Calculated properties

Bi$_4$SO$_3$Te$_2$ (C222, #21); SevenNet-l3i5 (machine-learned potential); ΔH$_f$ -0.65 eV per atom
NaCaClBr2 (Cmcm); PET-OMat-S (machine-learned potential); ΔH$_f$ -2.09 eV per atom
Ca5Ag (P4/mmm); r²SCAN; ΔH$_f$ -0.09 eV per atom
Cr$_3$Fe (R$\bar{3}$m, #166); GGA-PBEsol; ΔH$_f$ 0.07 eV per atom
Pt4Cu3 (I4/mmm); SevenNet-l3i5 (machine-learned potential); ΔH$_f$ -0.15 eV per atom
FeRhNi$_2$ (P4/mmm, #123); GGA-PBEsol; ΔH$_f$ -0.05 eV per atom
Cs2CaSe2 (Ibam); PBEsol+D3(BJ) (remark: doubtful: it includes the strain energy of another functional's geometry); ΔH$_f$ -1.43 eV per atom
HfVGe (P4/nmm, #129); GGA-PBEsol; ΔH$_f$ -0.68 eV per atom